Simulation summary

With r2SCAN meta-GGA, we obtain for Ta2Mn3Si in P6_3/mmc an elastic stiffness C11 of 387 GPa, an elastic stiffness C12 of 96.8 GPa, an elastic stiffness C13 of 110 GPa, an elastic stiffness C33 of 409 GPa and an elastic stiffness C44 of 117 GPa. With r²SCAN+rVV10, we obtain for RbBrCl in I4/mmm an energy offset between the first and second valence bands of 0.00 eV. Calculations on Sc2SnSe4 in C2/m with r²SCAN+rVV10 yield an elastic stiffness C11 of 69.1 GPa, an elastic stiffness C12 of 35.6 GPa, an elastic stiffness C13 of 34.5 GPa, an elastic stiffness C22 of 96.0 GPa, an elastic stiffness C23 of 29.5 GPa and an elastic stiffness C33 of 92.7 GPa. Calculations on BaMg6Zn6 in Immm with r2SCAN meta-GGA yield a minimum Zn–Zn interatomic distance of 2.69 Å, a Mg–Zn nearest-neighbor distance of 2.83 Å, a minimum Mg–Mg interatomic distance of 2.85 Å and a Ba–Mg nearest-neighbor distance of 3.36 Å. With r2SCAN meta-GGA, we obtain for PdGa6Al in C2/m an Al 3p PDOS per atom integrated over occupied states of 2.0 and an occupied Al 3p band center relative to the Fermi level of -5.17 eV. Calculations on NaHoCr2O8 in I-4m2 with r2SCAN meta-GGA yield an electron DOS effective mass of 1.2 m_0, an effective density of states in the conduction band at 300 K of 3.3e+19 cm⁻³, an energy separation to the next conduction band of 0.38 eV, an effective mass of holes of 5.0 m_0, a density-of-states mass md* for holes of 6.4 m_0 and an effective density of states in the valence band at 300 K of 4e+20 cm⁻³. With r²SCAN+rVV10, we obtain for Fr2HoAgBr6 in Fm-3m an energy offset between the first and second valence bands of 0.00 eV. With r²SCAN+rVV10, we obtain for CsPmTiSe4 in P2_1/m a me* of 2.10 m_0. Calculations on RbTl2TcBr8 in P2/m with r²SCAN+rVV10 yield a Rb 4p PDOS per atom integrated over occupied states of 6.0, a Rb 4p-band center vs. VBM (occupied states) of -10.22 eV, a Tl 6s PDOS per atom integrated over occupied states of 1.8, a Tl 6s-band center vs. VBM (occupied states) of -4.21 eV, a Tl 6p PDOS per atom integrated over occupied states of 1.0 and a Tc 4d PDOS per atom integrated over occupied states of 5.4. With r2SCAN meta-GGA, we obtain for Mg5NbRh6 in Cmmm a CIE 1976 lightness of 79, a CIELAB a* of 0.00, a b* value of 1 and a CIE 1976 a,b chroma of 1. With r2SCAN meta-GGA, we obtain for Y2Rh5CuB2 in P4/mbm a 400–700 nm absorption cross section per volume of a sphere in water in the small-particle limit of 16 μm²/μm³ and a 700–1350 nm absorption cross section per volume of a sphere in water in the small-particle limit of 4.5 μm²/μm³. With r2SCAN meta-GGA, we obtain for Y2Ni3Al5 in Cmc2_1 a bare conduction-electron plasma energy Ep of 3.42 eV, a lowest unscreened intraband plasma energy over electric-field directions of 1.64 eV, an energy of the lowest-lying plasmon of 15.58 eV, a solar energy absorption of an opaque layer of 41 %, a T_vis of a 10 nm film of 25 % and a hyperbolic bandwidth of 0.00 eV. Calculations on K3PaF8 in I4/mmm with HSE06 hybrid DFT yield a calculated energy gap of 6.75 eV. Calculations on Fe4Pd15Te in P4/mmm with r2SCAN meta-GGA yield a net spin moment of 0.91 Bohr magnetons per atom. With r2SCAN meta-GGA, we obtain for Sr2ZrIr4Ge3 in P-4m2 a mean Bader atomic volume of strontium of 17.2 Å3, a mean Bader atomic volume of zirconium of 14.3 Å3, a mean Bader atomic volume of iridium of 24.4 Å3 and a mean Bader atomic volume of germanium of 16.6 Å3. With r2SCAN meta-GGA, we obtain for YNi4Zn in P-6m2 a V/N of 13.7 Å^3/atom. Calculations on Zr2CoP in P2_1/m with r2SCAN meta-GGA yield a largest local spin moment inside an integration sphere of 0.82 μB. With r2SCAN meta-GGA, we obtain for Al5O3N3 in Pmm2 a calculated V(∂Eg^dir/∂V) of -5.65 eV and a modulus of hydrostatic compression of 132 GPa. Calculations on SrPdSn in Pnma with r2SCAN meta-GGA yield a formation energy from the elements of -0.79 eV atom⁻¹. Calculations on W5Mo in Cmmm with r2SCAN meta-GGA yield a total DOS at the Fermi energy calculated with SOC of 0.41 per eV per atom. With r2SCAN meta-GGA, we obtain for NbCoPd in Cmcm a size of the Co NMR quadrupolar coupling CQ of 30.2 MHz, a Co NQR frequency ν_NQR (highest line) of 6.23 MHz, a main component Vzz of the EFG tensor at Pd of 5.40 ×10²¹ V/m², an EFG asymmetry (Pd) of 0.70, a size of the Pd NMR quadrupolar coupling CQ of 86.1 MHz and a Pd NQR frequency ν_NQR (highest line) of 24.0 MHz. Calculations on C12H13NO3 in P2_1 with r²SCAN+rVV10 yield a H–N nearest-neighbor distance of 1.02 Å, a C–H nearest-neighbor distance of 1.08 Å, a C–O nearest-neighbor distance of 1.21 Å and a minimum C–C interatomic distance of 1.39 Å. With r²SCAN+rVV10, we obtain for BaTeSe2 in C222 an ε2^inter(3 eV) of 4.5 and an ε2^inter(5 eV) of 4.4. With r²SCAN+rVV10, we obtain for the Mössbauer hyperfine parameters of 237Np in Rb3HgNp3S8 in C2/m an average isomer shift relative to NpAl2 of 5 mm/s.